First-principles data

According to r2SCAN, vanadium monoboride [Pnma, no. 62] (in the MnB lattice) has a near-Fermi-level density of states (DOS, window half-width ≈ 0.2 eV) of 0.218 states/eV per atom.
At the N12 level, Hf2FeIr3 [Cmmm] (+1.5% uniaxial strain along [001], other dimensions held) shows a near-Fermi-level density of states (DOS, window half-width ≈ 0.2 eV) of 0.772 states/eV per atom, a spin polarization near E$_{F}$ of -32.95 %, a maximum atom-resolved spin moment of 1.827 μ_B, a strain energy of 3.344 meV atom⁻¹ and a uniaxial stress (tension positive) of 5.148 GPa.
According to PBEsol, the hafnium gallium boride HfGaB$_{4}$ [Immm, no. 71] (in the AlGaB$_{4}$ lattice) has a near-Fermi-level density of states (DOS, window half-width ≈ 0.2 eV) of 0.182 states/eV per atom.
According to PBEsol, Ta6PdPt [Pm-3] (-1.6% uniaxial strain along [111]) has a near-Fermi-level density of states (DOS, window half-width ≈ 0.2 eV) of 1.034 states/eV per atom, a strain energy of 2.870 meV atom⁻¹ and a uniaxial stress (tension positive) of -3.369 GPa.
At the HSE06 level, the strontium copper nickel phosphide Sr$_{2}$CuNi$_{3}$P$_{4}$ [P$\bar{4}$m2, no. 115] shows a near-Fermi-level density of states (DOS, window half-width ≈ 0.2 eV) of 0.358 states/eV per atom.
According to OFR2, Ir3Si [I4/mcm] (remark: doubtful: the average over energy may be far from the value at the Fermi level itself, and can even change the other way) has a near-Fermi-level density of states (DOS, window half-width ≈ 0.2 eV) of 0.573 states/eV per atom.
According to mBEEF, the Fe-Pt-Mn-Ni compound Fe$_{2}$PtMnNi$_{4}$ [P4/mmm, no. 123] has a near-Fermi-level density of states (DOS, window half-width ≈ 0.2 eV) of 0.717 states/eV per atom, a spin polarization near E$_{F}$ of -55.51 % and a maximum atom-resolved spin moment of 3.493 μ_B.
At the r2SCAN+SOC level, TiCrPd4 [C2/m] (remark: not the ground state) shows a near-Fermi-level density of states (DOS, window half-width ≈ 0.2 eV) of 0.647 states/eV per atom, a maximum atom-resolved spin moment of 3.325 μ_B and a magnitude of the largest atomic orbital magnetic moment of 0.006 μ_B.
At the PBEsol level, the Ce-Pt-Au compound Ce$_{4}$Pt$_{3}$Au [Pmm2, no. 25] (in the La$_{4}$Pt$_{3}$Au lattice) shows a near-Fermi-level density of states (DOS, window half-width ≈ 0.2 eV) of 4.065 states/eV per atom, a spin polarization near E$_{F}$ of 69.30 % and a maximum atom-resolved spin moment of 0.677 μ_B.
According to rSCAN, the palladium platinum silicide PdPt$_{2}$Si$_{4}$ [R$\bar{3}$m, no. 166] (-2.4% equibiaxial strain in (0001)) has a near-Fermi-level density of states (DOS, window half-width ≈ 0.2 eV) of 0.320 states/eV per atom.
At the vdW-DF2 level, vanadium(IV) oxide [Fm$\bar{3}$m, no. 225] shows a near-Fermi-level density of states (DOS, window half-width ≈ 0.2 eV) of 0.786 states/eV per atom, a mean magnitude of the group velocity on the Fermi surface of 1.225 10⁵ m/s, a spin polarization near E$_{F}$ of 99.98 %, a VRH shear modulus G of 96.86 GPa, a Young's modulus (Voigt–Reuss–Hill average) of 255.4 GPa and an elastic stiffness c11 of 517.6 GPa.
At the r2SCAN level, Au7Co [Fm-3m] (remark: not the ground state) shows a near-Fermi-level density of states (DOS, window half-width ≈ 0.2 eV) of 0.309 states/eV per atom, a spin polarization near E$_{F}$ of -4.93 %, an elastic stiffness c11 of 178.9 GPa, an elastic stiffness c12 of 140.3 GPa and a maximum atom-resolved spin moment of 2.112 μ_B.
According to WC, the titanium chromium arsenide TiCrAs$_{2}$ [Pmc2$_{1}$, no. 26] (in the TiMoAs$_{2}$ lattice) has a near-Fermi-level density of states (DOS, window half-width ≈ 0.2 eV) of 0.657 states/eV per atom.
At the r2SCAN level, the zirconium platinum silicide ZrPtSi$_{3}$ [P2/m, no. 10] shows a near-Fermi-level density of states (DOS, window half-width ≈ 0.2 eV) of 0.241 states/eV per atom.
According to PBEsol, Heusler Co$_{2}$MnGa has a near-Fermi-level density of states (DOS, window half-width ≈ 0.2 eV) of 0.564 states/eV per atom, a mean magnitude of the group velocity on the Fermi surface of 1.894 10⁵ m/s, a spin polarization near E$_{F}$ of 74.53 % and a maximum atom-resolved spin moment of 2.574 μ_B. As measured, Co2MnGa (Fm-3m) has an ordered moment of 3 μB (L21, for Mn).
At the r2SCAN+SOC level, the Hf-Ga compound Hf$_{3}$Ga$_{2}$ [P4/mbm, no. 127] (under biaxial strain of +3% in the (001) plane, other dimensions fixed) shows a near-Fermi-level density of states (DOS, window half-width ≈ 0.2 eV) of 1.020 states/eV per atom, a strain energy of 29.08 meV atom⁻¹ and an average in-plane stress (tensile positive) of 7.477 GPa.
At the r2SCAN+SOC level, the lanthanum indium oxide La$_{2}$InO$_{2}$ [I4/mmm, no. 139] (+1.6% equibiaxial strain in (001)) (remark: doubtful: the average over energy may be far from the value at the Fermi level itself, and can even change the other way) shows a near-Fermi-level density of states (DOS, window half-width ≈ 0.2 eV) of 0.963 states/eV per atom.
At the SOGGA11 level, the cesium sodium titanium chloride Cs$_{2}$NaTiCl$_{6}$ [Fm$\bar{3}$m, no. 225] (pressure: 3 GPa) (remark: doubtful: the average over energy may be far from the value at the Fermi level itself, and can even change the other way) shows a near-Fermi-level density of states (DOS, window half-width ≈ 0.2 eV) of 0.817 states/eV per atom.
According to HISS, the Hf-V-Mn compound HfV$_{6}$Mn$_{2}$ [C2/m, no. 12] has a near-Fermi-level density of states (DOS, window half-width ≈ 0.2 eV) of 0.505 states/eV per atom.
At the PBEsol level, Sr$_{2}$MgGeN [P2$_{1}$/m, no. 11] (remark: doubtful) shows a near-Fermi-level density of states (DOS, window half-width ≈ 0.2 eV) of 0.525 states/eV per atom.
According to LAK, Ge$_{2}$SnTe$_{4}$ [C2/m, no. 12] has a near-Fermi-level density of states (DOS, window half-width ≈ 0.2 eV) of 0.362 states/eV per atom.
According to PBEsol, the calcium iridium gallium oxide Ca$_{2}$IrGaO$_{6}$ [C2/m, no. 12] (+0.75% equibiaxial strain in (010)) has a near-Fermi-level density of states (DOS, window half-width ≈ 0.2 eV) of 0.548 states/eV per atom, a spin polarization near E$_{F}$ of -34.30 %, a maximum atom-resolved spin moment of 0.878 μ_B, a strain energy of 1.107 meV atom⁻¹ and an average in-plane stress (tensile positive) of 2.347 GPa.
At the r2SCAN-L level, the Ce-Ir-Al-Ga compound CeIrAl$_{4}$Ga$_{2}$ [P4/mmm, no. 123] (pressure: 3 GPa) shows a near-Fermi-level density of states (DOS, window half-width ≈ 0.2 eV) of 0.831 states/eV per atom.
According to PBEsol+SOC, CaWMnP2 [I-4m2] has a near-Fermi-level density of states (DOS, window half-width ≈ 0.2 eV) of 0.641 states/eV per atom, a maximum atom-resolved spin moment of 2.296 μ_B and a magnitude of the largest atomic orbital magnetic moment of 0.089 μ_B.